Calculated properties

We ran a mean-field microkinetic model on r²SCAN+rVV10//rev-vdW-DF2 (worse than guessing on published processes) on thermal ALD of Mo2N on Mo/N-terminated β-Mo2N(001) from MoH2Cp2, then H2, then NH3 (doses: 10 Pa for 2 s then 100 Pa for 10 s then 100 Pa for 10 s, with 5 s purges) (remark: this model missed its lab check; the model lacks some of a nitride's states, so a lack of growth may be false; the precursor already loosens a ligand as it lands; the model has no sink for the precursor's carbon, so any that stays limits growth; saturation is unsure, as dense layers rebuild the surface; no growth of Mo2N; that may be false, as this functional puts deposition too far uphill) and found that its net Mo growth per cycle (100 °C) is 0.00 atoms/nm² and its net N growth per cycle (100 °C) is 0.00 atoms/nm².
When the reaction Hf(PMe3)* + 4 F* → Hf vacancy + HfF4(PMe3)(g) at a top Hf atom (originally bonded to 6 F) on amorphous HfOF2 (1.39 nm² cell) is calculated with ωB97M-V//r²SCAN+rVV10 (remark: not checked against measurements; one site of one small amorphous model), the desorption energy of the etch product is 3.37 eV.
We ran r2SCAN on diffusion of the Mo_W-v_W complex in body-centered cubic W (path: the lowest for long-range travel) (remark: a rival form or path lies close; the same calculation in PBEsol missed its lab check) and found that its migration volume (positive if pressure raises the barrier) is 0.8 Å³, its slope of the migration barrier with tensile biaxial strain in the (110) plane (minimum over orientations) is -74 meV/%, its slope of the migration barrier with tensile biaxial strain in the (110) plane (maximum over orientations) is 36 meV/% and its slope of the migration barrier with tensile strain under uniaxial stress along [100] is -7 meV/%.
When a Ga atom (bonded to 5 O at 1.82 to 2.23 Å) in a-In–Ga–Zn–O with cation ratio In:Ga:Zn = 2:3:1 (pristine structure from quench run 6) is calculated with LAK on r²SCAN geometries (remark: such values missed their lab check; a learned potential made the glass), the quadrupole coupling C_Q of ⁷¹Ga is 17.2 MHz.
We ran rev-vdW-DF2 on the reaction TiCp2(NH)* → TiCp(NH)* + (Cp)* on N/Ti-terminated TiN(100) (remark: this method missed its lab check) and found that its activation barrier from the adsorbed reactant is 0.31 eV.
When an aluminum self-interstitial (Al_i) in 2H-AlN (μ_tot(q = +2) = 1 μB, μ_tot(q = +1) = 0 μB) is calculated with DD-r²SCAN (remark: one charge is never the lowest (negative U); such values missed their lab check), the vertical emission energy if radiative (electron capture at charge +2) is 1.20 eV, the vertical photoionization energy (electron release from charge +1) is 3.87 eV, the vertical emission energy if radiative (hole capture at charge +1) is 2.78 eV and the vertical photoionization energy (hole release from charge +2) is 5.45 eV.
We ran PBEsol on r²SCAN+rVV10 geometries on a slab model of the orthorhombic Pbcn Hf0.5Zr0.5O2 (101) surface (free-standing, 8 cation layers) (indexing cell: 4.9 × 5.7 × 5.2 Å, cation order: alternating Hf/Zr planes, H2O coverage: 2 per 41 Å² cell on each face) (remark: not checked against measurements; it may have no barrier to the lower form; only metastable) and found that its energy relative to the bulk monoclinic (P21/c) phase and free H2O at 0 K is 222.7 meV per cation.
When gaseous MoO(NH2)2Cl2 is calculated with ωB97X-D3(BJ), the dipole moment is 3.71 D.
We ran HSE06 on Si self-diffusion along the Σ19 (331)[1-10] symmetric tilt grain boundary in diamond-cubic Si (charge 0) (remark: not checked against measurements; not relaxed in its magnetic state) and found that its migration barrier of the Si vacancy (along [1-10]) is 1.24 eV and its migration barrier of the Si vacancy (along [11-6]) is 1.84 eV.
We ran HISS on V_O near the SiO2/Si(111) interface (2-coordinated site (all Si) in amorphous SiO2, 2.4 Å away from interface 1) (remark: one site in one model; one charge is only metastable; its rebonding leaves an atom further out short of a bond; the same calculation in HSE06 missed its lab check) and found that its transition level above valence band of Si (+2/0) is -0.17 eV.
We ran r²SCAN with semicore states on an O atom (bonded to 3 In and 1 Zn at 1.93 to 2.30 Å) in amorphous ternary oxide containing indium and zinc in a mole ratio of 5 to 1 (pristine structure from quench run 4) (remark: such values missed their lab check; a learned potential made the glass) and found that its quadrupole coupling C_Q of ¹⁷O is 3.83 MHz.
When Sr-doped, O-deficient Pca2_1 HfO2 with Sr on 3.12% of cation sites and O vacancies on 1.56% (charge-compensating) plus 3.12% (uncompensated) of the O sites (unstressed, one Hf31SrO61 special quasi-random structure, single-domain, long axis labelled 1, positive 3 along the polarization relative to the fluorite parent phase) is calculated with PBEsol (remark: not checked against measurements), the elastic constant C44 is 84 GPa, the elastic constant C55 is 81 GPa and the elastic constant C66 is 116 GPa.
We ran r²SCAN+rVV10 on an unsupported (-111) nanosheet comprising 6 cationic layers of m-ZrO2 (P21/c) (with 2 H2O taken up on each face, doped with 1 Si for Zr per 44 Å² cell, dopants in the outermost cation layer) (remark: not checked against measurements; includes a lasting rearrangement of the host) and found that its mean change on doping in the bond vectors of cation layer 1 (counted from the face near the dopants) is 0.51 Å, its mean change on doping in the bond vectors of cation layer 2 (counted from the face near the dopants) is 0.10 Å, its mean change on doping in the bond vectors of cation layer 3 (counted from the face near the dopants) is 0.05 Å, its mean change on doping in the bond vectors of cation layer 4 (counted from the face near the dopants) is 0.03 Å, its mean change on doping in the bond vectors of cation layer 5 (counted from the face near the dopants) is 0.01 Å and its mean change on doping in the bond vectors of cation layer 6 (counted from the face near the dopants) is 0.01 Å.
We ran PBEsol on a single W adatom on one pseudomorphic layer of Cu grown on Rh(111) (remark: the adatom is metastable, as it's lower once it enters or rearranges the surface; it's partly embedded in the top layer; the added element's arrangement is assumed) and found that its distance to the nearest Rh atom (at its lowest site) is 2.23 Å, its height above the clean surface's outermost atom (at its lowest site) is 0.10 Å, its Bader charge (at its lowest site) is 0.76 e and its magnitude of its Hirshfeld spin moment (at its lowest site) is 0.00 μB.
We ran r²SCAN ΔSCF on Ga on Ge's site next to a vacancy of Ge in diamond-cubic Ge [Fd-3m] (at the measured lattice, charge -3, atom: Ga with 3 Ge at 2.42 to 2.43 Å, part of the defect) (remark: such values missed their lab check, which had only other elements; one k-point can split like atoms by about 0.3 eV; less sure, as charge may have moved towards the hole) and found that its core-level Ga 2p binding-energy shift (relative to Ga on Ge's site at charge -1) is 0.16 eV and its final-state (screening) part of the Ga 2p shift (relative to Ga on Ge's site at charge -1) is -0.10 eV.
When the transition state for diffusion of F into the Si-terminated hexagonal MoSi2(10-11) surface (the least strongly bound of 9.8 F/nm² adsorbed atoms (7 per cell), the others staying on the surface, on the path between its preferred site in the top 2.15 Å and its preferred site 2.15 to 4.3 Å below the surface) is calculated with rev-vdW-DF2, the largest displacement of a host atom (in the cell, from all its F atoms together) is 1.54 Å and the strain energy of the host lattice (in the cell, from all its F atoms together) is 5.40 eV.